DFT-PBE predicts that SiVW (No. 189) (remark: doubtful: it includes the strain energy of another functional's geometry) has an energy of formation of -0.26 eV per atom.
DFT-PBEsol predicts that Al6Co (No. 139) has an energy of formation of -0.18 eV per atom.
DFT-PBE gives BaYAs (I4/mmm) an energy of formation of -0.69 eV per atom.
DFT-PBEsol predicts that NiPdSi2 (No. 31) has an energy of formation of -0.55 eV per atom.
DFT (LDA) predicts that an ultrathin sheet of Se6Sn2Ti (No. 148) (layer number N = 1) (remark: doubtful: it includes the strain energy of another functional's geometry) has an energy of formation of -0.46 eV per atom.
MACE-MPA-0 (machine-learned potential) gives Ge3HfO16Si2Sn2 (No. 25) an energy of formation of -2.19 eV per atom.
SCAN predicts that AlAs4Ga7Sb4 (No. 6) (remark: doubtful: it includes the strain energy of another functional's geometry) has an energy of formation of -0.25 eV per atom.
DFT-PBEsol gives GeHf2O8Si (No. 71) (remark: doubtful: it includes the strain energy of another functional's geometry) an energy of formation of -2.75 eV per atom.
DFT-PBEsol predicts that clinopyroxene CaCoO6Si2 has an energy of formation of -2.53 eV per atom.
DFT-PBE gives BCuLaO5Sr (No. 100) (remark: doubtful: it includes the strain energy of another functional's geometry) an energy of formation of -2.60 eV per atom.
DFT-PBE gives MoN2Nb (No. 187) (remark: doubtful: it includes the strain energy of another functional's geometry) an energy of formation of -0.66 eV per atom.
MACE-MPA-0 (machine-learned potential) predicts that CGeSi14 (No. 6) has an energy of formation of 0.11 eV per atom.